{"compound": "aqueous cleavage of the In-O bond of In(OH)2(H2O)-OZn(OH)(H2O)2 (a cluster model of an oxide of In, Ga, Zn or Sn, such as IGZO or ITO) by H3PO4", "system": "plus 3 explicit H2O, etchant conc. 1 M, route beginning with attachment of the incoming group to the metal", "method": "ωB97M-V/SMD//B3LYP-D4", "remark": "this method missed its lab check; the metal has fewer neighbors than in many solids, so may react far more easily than its film; the metal may hold too few waters; ωB97M-V's barriers on metals are below measured ones; forms with a further bridge, which can be much lower, were left out", "Δ‡G at 25 °C (greatest increase from the reactants or any preceding local minimum) [kJ/mol]": 25.7, "log10 of the Eyring rate constant per bond (s⁻¹) at 25 °C and 1 M etchant": 8.3}
{"compound": "splitting of the germanium model compound Ge(GeH3)3-GeH3 at the Ge-Ge bond by the OH⁻ anion in water", "system": "with 3 extra water molecules treated explicitly, 1 mol L⁻¹ etchant, direct pathway involving no adduct", "method": "r2SCAN-D4/SMD//B3LYP-D4", "remark": "this method missed its lab check; ωB97M-V's barriers for Ge and SiGe are far above those from measured etch rates", "Δ‡G at 25 °C (greatest increase from the reactants or any preceding local minimum) [kJ/mol]": 105.0, "log10 of the Eyring rate constant per bond (s⁻¹) at 25 °C and 1 M etchant": -5.6}
{"compound": "Si–O cleavage reaction Si(CH3)3–OSiH3 + HF + HCl in water (cluster model of low-k OSG)", "system": "with 3 extra waters treated explicitly, 1 mol L⁻¹ preassembled etchant, direct pathway involving no adduct", "method": "ωB97M-V/C-PCM//B3LYP-D4", "remark": "this method missed its lab check", "Δ‡G at 25 °C (greatest increase from the reactants or any preceding local minimum) [kJ/mol]": 80.8, "common logarithm of the transition-state theory (TST) rate per bond per second with 1 molar pre-associated etchant at 25 °C": -1.4}
{"compound": "aqueous SiH(SiH3)(OH)-SiH3 + H3O⁺ reaction (acid hydrolysis of the Si–Si bond in a cluster model of silicon)", "system": "1 M etchant, 3 more waters treated explicitly, associative channel", "method": "ωB97M-V/C-PCM//B3LYP-D4", "remark": "this method missed its lab check; probably too high, as the hydronium must stay beside the bond", "Δ‡G at 25 °C (greatest increase from the reactants or any preceding local minimum) [kJ/mol]": 171.2, "log10 of the Eyring rate constant per bond (s⁻¹) at 25 °C and 1 M etchant": -17.2}
{"compound": "aqueous cleavage of the Si-O bond of Si(CH2SiH3)(OH)2-OSiH3 (a cluster model of a low-k film or a silane's monolayer) by HF with H3O⁺", "system": "extra explicit H2O: 3, etchant: 1 mol/L, preassociated, mechanism: associative", "method": "PBE0-D3(BJ)/SMD//B3LYP-D4", "remark": "this method missed its lab check", "Δ‡G at 25 °C (greatest increase from the reactants or any preceding local minimum) [kJ/mol]": 78.0, "common logarithm of the transition-state theory (TST) rate per bond per second with 1 molar pre-associated etchant at 25 °C": -0.9}
{"compound": "HF2⁻-induced splitting of Si(OH)F2-OSiH3 (SiO2 model cluster) at its Si–O bond under aqueous conditions", "system": "1 M etchant, 6 more waters treated explicitly, associative channel", "method": "ωB97M-V/C-PCM//B3LYP-D4", "remark": "this method missed its lab check", "activation free energy at 25 °C (largest rise from the reactants or any earlier minimum, on or off the pathway) [kJ/mol]": 35.5, "log10 of the Eyring rate constant per bond (s⁻¹) at 25 °C and 1 M etchant": 6.6}
{"compound": "Si–Si oxidation by HO2⁻(aq) in silicon modeled as the SiH2F-SiH3 cluster", "system": "3 additional explicit water molecules, 1 M etchant, stepwise oxidation, alternative to the lowest pathway found", "method": "ωB97M-V/SMD//B3LYP-D4", "remark": "this method missed its lab check; rough, as a constrained structure stands in for a saddle", "Δ‡G at 25 °C (greatest increase from the reactants or any preceding local minimum) [kJ/mol]": 33.8}
{"compound": "aqueous cleavage of the Si-O bond of Si(OSi(OH)3)2F-OSi(OH)3 (a cluster model of SiO2) by acid hydrolysis with H3O⁺", "system": "1 M etchant, 3 more waters treated explicitly, associative channel", "method": "ωB97M-V/SMD//B3LYP-D4", "remark": "this method missed its lab check; probably too high, as the hydronium must stay beside the bond", "Δ‡G at 25 °C (greatest increase from the reactants or any preceding local minimum) [kJ/mol]": 93.5, "log10 of the Eyring rate constant per bond (s⁻¹) at 25 °C and 1 M etchant": -3.6, "log k_2 (Eyring, per bond, k_2 in M⁻¹ s⁻¹, 25 °C, infinite dilution)": -3.6}
{"compound": "OH⁻-induced splitting of WO2(OH)-OWO2OH (WO3 model cluster) at its W–O bond under aqueous conditions", "system": "explicit solvation by 3 extra waters, 1 molar etchant, hydrolytic mechanism", "method": "PBE0-D3(BJ)/SMD//B3LYP-D4", "remark": "this method missed its lab check; the metal has fewer neighbors than in many solids, so may react far more easily than its film; the metal may hold too few waters; ωB97M-V's barriers on metals are below measured ones; forms with a further bridge, which can be much lower, were left out", "Δ‡G at 25 °C (greatest increase from the reactants or any preceding local minimum) [kJ/mol]": 32.1, "log10 of the Eyring rate constant per bond (s⁻¹) at 25 °C and 1 M etchant": 7.2}
{"compound": "the aqueous cleavage of the Si-O bond of Si(OSiH3)(OH)2-OSiH3 (a cluster model of SiO2) by water", "system": "3 further explicit waters, in pure water, associative path", "method": "ωB97M-V/SMD//B3LYP-D4", "remark": "this method missed its lab check", "Δ‡G at 25 °C (greatest increase from the reactants or any preceding local minimum) [kJ/mol]": 90.3, "lg(k/s⁻¹) per bond from Eyring theory in pure H2O at 25 °C": -3.0}
{"compound": "breaking of the Si-O bond in a cluster model of SiGe oxide, SiF3-OGe(OH)3, on reaction with HF in the aqueous phase", "system": "1 M etchant, 3 more waters treated explicitly, associative channel", "method": "ωB97M-V/C-PCM//B3LYP-D4", "remark": "this method missed its lab check", "Δ‡G at 25 °C (greatest increase from the reactants or any preceding local minimum) [kJ/mol]": 42.5, "log10 of the Eyring rate constant per bond (s⁻¹) at 25 °C and 1 M etchant": 5.3}
{"compound": "Zr(OH)3-OZr(OH)3 + NH2OH(aq) (Zr–O cleavage, attack via the etchant's O, ZrO2 cluster model)", "system": "alternative path (not the lowest found) with the incoming ligand adding to the metal first, 3 extra explicit waters, 1 M etchant", "method": "ωB97M-V/SMD//B3LYP-D4", "remark": "this method missed its lab check; the metal has fewer neighbors than in many solids, so may react far more easily than its film; the metal may hold too few waters; ωB97M-V's barriers on metals are below measured ones; forms with a further bridge, which can be much lower, were left out", "Δ‡G at 25 °C (greatest increase from the reactants or any preceding local minimum) [kJ/mol]": 76.1}
{"compound": "the aqueous cleavage of the Si-H bond of SiH-H on an edge of a ten-atom cage cut from silicon and capped with H, as on a (100) face (a cluster model of silicon) by HF", "system": "3 further explicit waters, etchant at 1 mol/L, associative path", "method": "LC-ωPBE-D3(BJ)/SMD//B3LYP-D4", "remark": "this method missed its lab check", "Δ‡G at 25 °C (greatest increase from the reactants or any preceding local minimum) [kJ/mol]": 85.7, "log10 of the Eyring rate constant per bond (s⁻¹) at 25 °C and 1 M etchant": -2.2}
{"compound": "Ge–Ge bond oxidation in Ge(OH)3-GeH3 (a germanium cluster model) by H2O2 in aqueous solution", "system": "with 3 extra water molecules treated explicitly, 1 mol L⁻¹ etchant, oxidation via a multistep mechanism", "method": "ωB97M-V/C-PCM//B3LYP-D4", "remark": "this method missed its lab check; ωB97M-V's barriers for Ge and SiGe are far above those from measured etch rates", "Δ‡G at 25 °C (greatest increase from the reactants or any preceding local minimum) [kJ/mol]": 111.4, "log10 of the Eyring rate constant per bond (s⁻¹) at 25 °C and 1 M etchant": -6.7}
{"compound": "In–O bond cleavage in InF2(H2O)-OIn(OH)2(H2O) (a cluster model of In2O3) by HF together with H3O⁺ in aqueous solution", "system": "reactants plus 3 explicit H2O, preformed etchant complex conc. 1 M, incoming group attaches to the metal first", "method": "PBE0-D3(BJ)/SMD//B3LYP-D4", "remark": "this method missed its lab check; rough, as its top isn't a saddle; the metal has fewer neighbors than in many solids, so may react far more easily than its film; the metal may hold too few waters; ωB97M-V's barriers on metals are below measured ones; forms with a further bridge, which can be much lower, were left out", "Δ‡G at 25 °C (greatest increase from the reactants or any preceding local minimum) [kJ/mol]": 47.9, "common logarithm of the transition-state theory (TST) rate per bond per second with 1 molar pre-associated etchant at 25 °C": 4.4}
{"compound": "H2F3⁻-induced splitting of Si(OSiH3)2F-OSiH3 (SiO2 model cluster) at its Si–O bond under aqueous conditions", "system": "plus 3 explicit H2O, etchant conc. 1 M, proceeding associatively on a path other than the lowest found", "method": "PBE0-D3(BJ)/SMD//B3LYP-D4", "remark": "this method missed its lab check", "Δ‡G at 25 °C (greatest increase from the reactants or any preceding local minimum) [kJ/mol]": 61.4}